When a surface Mo atom (bonded to 10 Mo, and to O of the adsorbate; level with the adsorbate-free surface's top heavy atom; one of 3 alike) beside intact adsorbed CF3COOH on clean (110) surface of molybdenum (surface coverage 0.89 nm⁻²) is calculated with r2SCAN ΔSCF on r2SCAN+rVV10 geometries (remark: its lab check passed, but had no case like this), the core-level Mo 3d5/2 binding energy (from the Fermi level, calibrated to one measured line) is 227.85 eV, the core-level Mo 3d5/2 binding-energy shift (relative to the substrate's own line) is -0.04 eV, the initial-state part of the Mo 3d5/2 shift (relative to the substrate's own line) is 0.11 eV and the final-state (screening) part of the Mo 3d5/2 shift (relative to the substrate's own line) is -0.15 eV.